First-principles data

When gaseous Cu(hfac)2 (hfac: hexafluoroacetylacetonate) is calculated with PBE0-D3(BJ), the r(Cu–O) between the central atom and the ligand is 1.91 angstrom, the IAO partial charge of the central Cu atom is 1.30 e and the Bader partial charge on the central copper atom is 1.28 e.
We ran ωB97X-D3(BJ) on the reactant complex of the gas-phase ligand exchange Cu(acac)2 + Zn(C2H5)2 → Cu(C2H5)(acac) + Zn(C2H5)(acac) (doublet; acac: acetylacetonate) and found that its interatomic distance R(Cu-O) for the bond cleaved during the reaction is 1.92 angstrom, its Cu-O Mayer bond order (bond broken by the reaction) is 1.11, its interatomic distance R(Zn-C) for the bond cleaved during the reaction is 1.99 angstrom, its Zn-C Mayer bond order (bond broken by the reaction) is 0.96, its Cu-C internuclear distance for the bond formed in going from reactants to products is 4.19 angstrom and its Mayer bond order of the new Cu–C bond made by the reaction is 0.00.
When the reactant complex of the gas-phase ligand exchange Cu(P(CH3)3)(acac) + AlH3 → CuH(P(CH3)3) + AlH2(acac) (singlet; acac: acetylacetonate) is calculated with ωB97X-D3(BJ), the interatomic distance R(Cu-O) for the bond cleaved during the reaction is 1.99 angstrom, the Cu-O Mayer bond order (bond broken by the reaction) is 0.62, the interatomic distance R(Al-H) for the bond cleaved during the reaction is 1.62 angstrom, the Al-H Mayer bond order (bond broken by the reaction) is 0.88, the Cu-H internuclear distance for the bond formed in going from reactants to products is 2.80 angstrom and the Mayer bond order of the new Cu–H bond made by the reaction is 0.02.
When gaseous Cu(acac)(C2H4) (name: (acetylacetonato)(ethylene)copper) is calculated with ωB97X-D3(BJ), the Cu(center)–O(ligand) distance is 1.940 angstrom, the Cu(center)–C(ligand) distance is 2.003 angstrom, the C2H4-Cu-O angle is 131 degrees and the O–Cu–O valence angle is 98 deg.
When the transition state of the gas-phase protolysis Cu(acac)2 + HI → Cu(acac)I + Hacac (doublet path; Hacac: acetylacetone (enol), acac: acetylacetonate) is calculated with ωB97X-D3(BJ), the bond-breaking Cu···O distance is 1.96 angstrom, the MBO(Cu–O) for the breaking bond is 0.89, the bond-breaking H···I distance is 2.02 angstrom, the MBO(H–I) for the breaking bond is 0.50, the forming Cu–I bond length is 3.64 angstrom and the MBO(Cu···I) for the bond being formed is 0.07.
When the gas-phase protolysis Cu(acac)2 + HCOOH → Cu(HCOO)(acac) + Hacac (Hacac: acetylacetone (enol), acac: acetylacetonate) is calculated with ωB97X-D3(BJ), the length of the newly formed Cu–O bond in the first product is 2.02 angstrom, the Mayer bond order between the newly bonded Cu and O atoms in the first product is 1.08, the Cu Hirshfeld charge (first product) is 0.67 e, the r(H–O) for the bond formed in the second product is 1.01 angstrom and the Mayer bond order of the new H-O bond in the second product is 0.86.
We ran ωB97X-D3(BJ) on the product complex of the gas-phase ligand exchange Cu(acac)2 + AlCl3 → Cu(acac)Cl + Al(acac)Cl2 (doublet; acac: acetylacetonate) and found that its interatomic distance R(Cu-O) for the bond cleaved during the reaction is 4.04 angstrom, its Cu-O Mayer bond order (bond broken by the reaction) is 0.00, its interatomic distance R(Al-Cl) for the bond cleaved during the reaction is 5.00 angstrom, its Al-Cl Mayer bond order (bond broken by the reaction) is 0.00, its Cu-Cl internuclear distance for the bond formed in going from reactants to products is 2.16 angstrom and its Mayer bond order of the new Cu–Cl bond made by the reaction is 0.99.
We ran ωB97X-D3(BJ) on gaseous Cu(thd)⁺ (doublet, cation of: (2,2,6,6-tetramethyl-3,5-heptanedionato)copper) and found that its Cu(center)–O(ligand) distance is 1.803 angstrom and its O–Cu–O valence angle is 103 deg.
We ran ωB97X-D3(BJ) on the reactant complex of the gas-phase protolysis Cu(acac)2 + HCOOH → Cu(HCOO)(acac) + Hacac (doublet; Hacac: acetylacetone (enol), acac: acetylacetonate) and found that its interatomic distance R(Cu-O) for the bond cleaved during the reaction is 1.94 angstrom, its Cu-O Mayer bond order (bond broken by the reaction) is 1.02, its interatomic distance R(H-O) for the bond cleaved during the reaction is 1.00 angstrom, its H-O Mayer bond order (bond broken by the reaction) is 0.89, its Cu-O internuclear distance for the bond formed in going from reactants to products is 2.47 angstrom and its Mayer bond order of the new Cu–O bond made by the reaction is 0.10.
When the transition state of the gas-phase silylation Cu(acac)2 + Si2H6 → Cu(SiH3)(acac) + SiH3OC(CH3)(CHC(CH3)(O)) (doublet path; acac: acetylacetonate) is calculated with ωB97X-D3(BJ), the bond-breaking Cu···O distance is 2.06 angstrom, the MBO(Cu–O) for the breaking bond is 0.57, the length of the breaking Si–Si bond is 2.55 angstrom, the Mayer bond order for the silicon–silicon bond being cleaved is 0.56, the forming Cu–Si bond length is 2.47 angstrom and the MBO(Cu···Si) for the bond being formed is 0.51.
We ran ωB97X-D3(BJ) on gaseous Cu(OAc)2 (name: bis(acetato)copper) and found that its Cu(center)–O(ligand) distance is 1.981 angstrom, its smallest angle subtended at copper by two bonded oxygen atoms is 67 deg and its maximum bond angle θ(O-Cu-O) is 180 deg.
When gaseous Cu(hfac)(C2Me2) (C2Me2: 2-butyne, hfac: hexafluoroacetylacetonato) is calculated with PBE0-D3(BJ), the R(Cu-O), central atom-ligand is 1.945 angstrom, the R(Cu-C), central atom-ligand is 1.939 angstrom, the IAO partial charge of the central Cu atom is 0.91 e and the q(Cu) of the central atom from Bader analysis is 0.75 e.
We ran ωB97X-D3(BJ) on the protolytic elimination of HCl from CuCl + CH3OH to form Cu(CH3O) in the gas phase and found that its length of the newly formed Cu–O bond in the first product is 1.79 angstrom, its Mayer bond order between the newly bonded Cu and O atoms in the first product is 0.86, its Cu Hirshfeld charge (first product) is 0.42 e, its r(H–Cl) for the bond formed in the second product is 1.28 angstrom and its Mayer bond order of the new H-Cl bond in the second product is 0.99.
When gaseous Cu(dmap)2 (dmap: 1-dimethylamino-2-propoxo) is calculated with PBE0-D3(BJ), the R(Cu-O), central atom-ligand is 1.863 angstrom, the R(Cu-N), central atom-ligand is 2.061 angstrom, the IAO partial charge of the central Cu atom is 1.18 e and the q(Cu) of the central atom from Bader analysis is 1.10 e.